DFT results

Cd2HgZnSe4 (P-4m2) | r2SCAN | ΔH_f: -0.64 eV per atom
CaBi2S4 (Cmcm) | PET-OMat-S (machine-learned potential) | ΔH_f: -0.82 eV per atom
Sn2AlNbO6 (Pmm2) | r2SCAN | ΔH_f: -2.26 eV per atom
Ga₂Al₂As₃Sb (#35) | r²SCAN+SOC | ΔH_f: -0.44 eV per atom
BaLa (P-6m2) | r2SCAN | ΔH_f: 0.22 eV per atom
TaTi2C2N (P3m1) | RPA@r²SCAN | ΔH_f: -1.10 eV per atom
Y₃Sc₂InN₆ (#65) | LDA (remark: doubtful: it includes the strain energy of another functional's geometry) | ΔH_f: -1.73 eV per atom
MoNi₂ (#227) | vdW-DF | ΔH_f: 0.02 eV per atom
V4Fe3Co3Al2 (I4/mmm) | MACE-MPA-0 (machine-learned potential) | ΔH_f: -0.26 eV per atom
WCuNi2 (I-4m2) | PBEsol | ΔH_f: 0.11 eV per atom
Mg₂Ge₂PBi₂As (#5) | PBEsol | ΔH_f: -0.04 eV per atom
Mo₂AlRh (#123) | PBEsol | ΔH_f: -0.25 eV per atom
AlTaGe (#129) | r2SCAN | ΔH_f: -0.20 eV per atom
In₄PSb₃ (#160) | r²SCAN+SOC | ΔH_f: -0.24 eV per atom
In₂SbS (#123) | PBEsol | ΔH_f: -0.24 eV per atom
Sc2PbSb (R-3m) | OFR2 | ΔH_f: -0.69 eV per atom
Sn₃S₃Se₂Te (#156) | optB88-vdW (remark: doubtful: it includes the strain energy of another functional's geometry) | ΔH_f: -0.37 eV per atom
Ca₂RhLiN (#123) | r²SCAN+D3(BJ)-ATM | ΔH_f: -0.51 eV per atom
Cu2InBTeSe3 (P1) | HSE06 | ΔH_f: -0.32 eV per atom
Cd₄Hg₂STe₅ (#156) | r²SCAN+SOC (remark: doubtful: it includes the strain energy of another functional's geometry) | ΔH_f: -0.44 eV per atom
AgCuHgGeS₄ (#82) | PBEsol | ΔH_f: -0.29 eV per atom
FeCoSi₄ (#97) | r2SCAN | ΔH_f: -0.11 eV per atom
Sc₄LiMg (#2) | r²SCAN+D3(BJ) | ΔH_f: 0.04 eV per atom
V₂CrS₆ (#162) | rVV10 | ΔH_f: -0.89 eV per atom